According to VASP (PBEsol), GaSe:Cd (N_Cd = 10^17.4 cm⁻³, T_growth = 750 °C, anion share = 1) (remark: in holes, at the solubility limit) has a log10 of the doping limit in cm⁻³ of 17.78.
According to our DFT code (PBEsol), Ge: germanium with 2 O added and 1 Ge removed, in charge state −2, structure 118656 has a ΔE vs. initial structure of -0.13 eV.
When LaSe (Fm-3m) is measured, the cohesive energy is 1062 kJ/mol (extrapolated to 0 K from high temperature, Knudsen effusion mass spectrometry). At the r2SCAN meta-GGA level, rock salt LaSe shows a mass density of 6.36 g/cm³, a cohesive energy of 5.49 eV/atom and a density of states at the Fermi energy of 0.635 per eV per atom.
At the r2SCAN meta-GGA level, KVTeO6 (P3) shows a ΔEf of -1.8 eV/atom.
According to VASP (PBEsol with hybrid band edges), WSe2, doped with 10^19.9 cm⁻³ Ta, grown at 900 °C with anion share 0.6 (remark: an upper limit) has a common logarithm of the compensating charge per cubic centimetre of 12.
According to r²SCAN+rVV10, the (110) surface of Ra2Ir (Fm-3m) has a workfunction of 2.5 eV.
At the r2SCAN meta-GGA level, Na2MgBeH6 (Fm-3m) shows a net spin moment of 0.0 Bohr magnetons per atom.
According to a learned potential, on slabs that it relaxed and DFT didn't, BaO6PdSe2 (C2/m, no. 12) has a mean surface energy γ of the equilibrium morphology (slabs relaxed by ML force field, not by DFT) of 0.46 J/m^2, a percentage area of the dominant form in the equilibrium habit, from slabs optimised with a machine-learned interatomic potential and not DFT of 50 %, a flatness of the Wulff construction from slabs optimized with a machine-learned interatomic potential and not with DFT of 1.9, an elongation of the equilibrium crystal shape from slabs relaxed with a machine-learned potential rather than DFT of 1.34 and a sphericity of the equilibrium crystal shape from slabs relaxed with a machine-learning potential rather than DFT of 0.77.
At the r²SCAN+D4 level, AgGeSb2Te5 (P3m1) shows a net spin moment of 0.0 Bohr magnetons per atom.
At the r2SCAN meta-GGA level, N2NaV (P41212, no. 92) shows a cell volume per atom of 14 A^3/atom.
Experiment gives Al6C3N2 (R-3m) a density of 3.076 g/cm³ (X-ray density, X-ray diffraction). At the HSE06 hybrid DFT level, Al6C3N2 (R-3m, no. 166) shows a theoretical minimum vertical gap between the valence and conduction bands of 1.31 eV and a mass density of 3.05 g/cm³.
At the r2SCAN meta-GGA level, I6Mg2Pb (P-3m1, no. 164) shows an ε_elec from r2SCAN of 4.58.
At the VASP (PBEsol) level, the palladium Σ = 11 (113) coincidence-site-lattice boundary containing yttrium shows a grain-boundary energy γGB of 0.235 J/m^2, a grain boundary embrittling potency of 0.091 eV per solute, a weakest-bound solute segregation energy of -0.317 eV and a GB excess volume of 0.719 angstrom.
According to r2SCAN meta-GGA, O7Sc2Ti2 (C2/m, no. 12) has a net spin moment of 0.0 Bohr magnetons per atom.
According to r2SCAN meta-GGA, the (0001) surface of KLa5H5S4 (R3m) (another cut) has a surface energy γ of 0.9 J/m^2.
According to r²SCAN with broken-symmetry determinants, NV⁻ in diamond at (−0.5, −0.5, +0.25)% strain has a singlet–triplet gap (ES − ET) of 0.30 eV.
According to PET-MAD (on structures that it relaxed, not DFT), a (111) slab of C2ErNi (Amm2, no. 38) has a MLIP activation barrier Ea for N2 dissociation from the gas phase at MLIP-optimized geometries of 1.26 eV and a dissociation barrier of adsorbed N2 (MLIP, on MLIP-relaxed structures) of 2.34 eV.
According to r2SCAN meta-GGA, CaGe2La2Pt (P21/m, no. 11) has a minimum directional plasma frequency of 0.70 eV, a plasma frequency maximized over polarization directions of 1.58 eV, a vF (rms) of 1.96 10⁵ m/s, a ρ0λ of 90.0 10⁻¹⁶ Ω m², a best-axis ρλ product of 47.2 10⁻¹⁶ Ω m² and a highest ρλ among the transport axes of 176.9 10⁻¹⁶ Ω m².
According to RPBE harmonic vibrations, Pd(111), 0 °C has a metal–CO stretching wavenumber at the top site of 446 cm^-1 and a wavenumber of the C–O stretching vibration of CO adsorbed atop of 2055 cm^-1.
At the r2SCAN meta-GGA level, the (010) surface of PON (I212121) shows a surface energy γ of 1.3 J/m^2.
At the r²SCAN+rVV10 level, As3Ga4S2Tl (P-4m2, no. 115) shows a mass density of 5.61 g/cm³, an energy above the convex hull of competing phases of 49 meV atom⁻¹ and a cohesive energy of 3.51 eV/atom.
According to DFT (PBE), a (001) slab of CdTi (P4/nmm, no. 129) has a workfunction of 4.0 eV.
At the r2SCAN meta-GGA level, B2 MgSc shows a cell volume per atom of 23 A^3/atom.
At the r2SCAN meta-GGA level, BaO3Pb (Pnma, no. 62) shows a theoretical minimum vertical gap between the valence and conduction bands of 0.41 eV.